First-principles data

- CuSbS2 (space group Pnma): r2SCAN+rVV10 electron effective mass along b 0.25 m₀, electron effective mass along the a axis 0.94 m₀, electron effective mass along [001] 2.3 m₀
- NaTaSiO5 (space group C2/c): DFT (r2SCAN) electron m* at 2° relative to the c axis 0.53 m₀, electron effective mass along b 6.2 m₀, m_n* at 2° to the bc-plane normal 10 m₀
- Sr2MnGaO5 (space group Fmmm): r2SCAN+U electron effective mass along b 0.39 m₀, electron effective mass along the a axis 0.39 m₀
- AgSb2 (space group P21/c): r2SCAN+rVV10 effective mass of electrons at an angle of 19° to [101] 0.17 m₀, electron effective mass along b 0.21 m₀, electron effective mass along [10−1] 0.21 m₀